Task: estimate the DFT-HSE06 result for the complex formed by a Mg dopant on a Si site and a Sc dopant on a Si site in 4H-carborundum (space group P6₃mc, hexagonal) (4H polytype, charge -1, spin 1, on the hexagonal site of Si and the quasi-cubic site of Si, about C1 symmetry, nucleus: Mg with 4 C at 2.06 to 2.14 Å, part of the defect, 2.09 Å from the atom with the most spin) (remark: the ground state is unsure; the isotropic part lacks core polarization).
Answer: principal ²⁵Mg hyperfine value (smallest in size) 2.54 MHz, principal ²⁵Mg hyperfine value (middle in size) 6.26 MHz and principal ²⁵Mg hyperfine value (largest in size) 8.42 MHz

Q: What does DFT-HSE06 give for the complex formed by a B dopant on a Mg site and a Mg-site vacancy in periclase (magnesium monoxide) (charge 0, spin 1/2, about Cs symmetry, nucleus: Mg with 6 O at 2.00 to 2.23 Å, 2.23 Å from the atom with the most spin) (remark: HSE06, which gave the structure, may spread the hole too far; the isotropic part lacks core polarization)?
A: The principal ²⁵Mg hyperfine value (smallest in size) is 4.37 MHz, the principal ²⁵Mg hyperfine value (middle in size) is 6.77 MHz and the principal ²⁵Mg hyperfine value (largest in size) is 6.78 MHz.